{"compound": "monoclinic Bi3SbS3Te3", "space_group": "Pm", "system": "-0.8% uniaxial strain parallel to [010]", "method": "r2SCAN+D3(BJ)", "lowest optical-branch frequency at the BZ center (negative for an imaginary mode) [cm-1]": -43.66}
{"compound": "hexagonal TaAuCu", "space_group": "P-6m2", "method": "PBEsol", "volume [Å³ per atom]": 15.1}
{"compound": "CuAg2Pd", "space_group": "I4/mmm", "method": "PET-MAD-S 1.6 (machine-learned potential)", "heat of formation [eV per atom]": -0.01}
{"compound": "RbY2InS4", "space_group": "P-6m2", "system": "-1% biaxial strain in the (11-20) plane", "method": "r²SCAN", "out-of-plane strain ε⊥ for the (11-20) orientation [%]": 0.684}
{"compound": "Hf3TiPb2", "space_group": "Fmm2", "method": "rev-vdW-DF2", "density of states within about 0.2 eV of the Fermi energy [states/eV per atom]": 0.495}
{"compound": "tetragonal LiLa2AuO2Te2", "space_group": "P-4m2", "method": "HISS", "remark": "without LO-TO splitting", "highest Γ-point phonon frequency [cm-1]": 430}
{"compound": "MgZrZn", "space_group": "P4/nmm", "method": "PBEsol", "remark": "without LO-TO splitting", "highest Γ-point phonon frequency [cm-1]": 237}
{"compound": "orthorhombic K2TeS2", "space_group": "Cmc2_1", "method": "HISS", "incompressibility [GPa]": 19}